Compound & Space group & Case & Method & Result \\
\hline
Nb13Pd3 & Amm2 & Mo substituting for Nb (site 5 of 7), 1 in 26 & r2SCAN meta-GGA & lattice constant a 6.602 Å; lattice constant b 9.252 Å; lattice constant c 9.093 Å; mean distance from the doped site to its 14 nearest neighbours 2.997 Å; change in volume per atom -0.406 % \\
Mg3ZnO4 & Cm & - & r2SCAN meta-GGA & lattice constant a 11.66 Å; lattice constant b 3.275 Å; lattice constant c 5.655 Å \\
La4Pd3Ag & Pmm2 & point defect Li_Pd (site 1 of 3), site fraction 1/12 & r2SCAN meta-GGA & lattice constant a 4.022 Å; lattice constant b 4.831 Å; lattice constant c 10.99 Å; mean distance from the doped site to its 9 nearest neighbours 3.203 Å; change in volume per atom 1.054 % \\
ZrCoNiSn & F-43m & - & r2SCAN meta-GGA & lattice constant a 6.240 Å; density 8.953 g/cm³; mean distance to the nearest neighbour 2.702 Å; shortest distance between two atoms 2.702 Å \\
In4PAsSb2 & P-4m2 & point defect Ge_Sb, site fraction 1/8 & r2SCAN meta-GGA & lattice constant a 4.404 Å; lattice constant c 12.61 Å; mean distance from the doped site to its 4 nearest neighbours 2.625 Å; change in volume per atom -1.432 % \\
Nb3VS6 & P6322 & point defect Cr_V, site fraction 1/4 & DFT (PBEsol) & lattice constant a 5.716 Å; lattice constant c 11.98 Å; mean distance from the doped site to its 6 nearest neighbours 2.365 Å; change in volume per atom -0.347 % \\
MoCrPt14 & P4/mmm & - & r2SCAN meta-GGA & lattice constant a 5.530 Å; lattice constant c 7.927 Å \\
V3Cr3Ge2 & R32 & - & DFT (PBEsol) & lattice constant a 6.512 Å; lattice constant c 7.986 Å; density 7.713 g/cm³; mean distance to the nearest neighbour 2.370 Å; shortest distance between two atoms 2.303 Å \\
CaNbIr2Al & I-4m2 & point defect Ge_Al, site fraction 1/5 & r2SCAN meta-GGA & lattice constant a 4.162 Å; lattice constant c 11.12 Å; mean distance from the doped site to its 4 nearest neighbours 2.558 Å; change in volume per atom -0.142 % \\
BaLa3In2 & Pmc21 & point defect Sn_In (10-fold site), site fraction 1/8 & r2SCAN meta-GGA & lattice constant a 5.689 Å; lattice constant b 10.01 Å; lattice constant c 7.302 Å; mean distance from the doped site to its 10 nearest neighbours 3.523 Å; change in volume per atom -0.471 % \\
double perovskite NaLaFeWO6 & - & point defect Lu_La, site fraction 1/4 & r2SCAN meta-GGA & lattice constant a 5.488 Å; lattice constant b 5.539 Å; lattice constant c 7.843 Å; mean distance from the doped site to its 8 nearest neighbours 2.401 Å; change in volume per atom -1.355 % \\
filled β-Mn-type Mo3Pt2N & - & - & r2SCAN meta-GGA & lattice constant a 6.853 Å; density 14.28 g/cm³; mean distance to the nearest neighbour 2.303 Å; shortest distance between two atoms 2.155 Å \\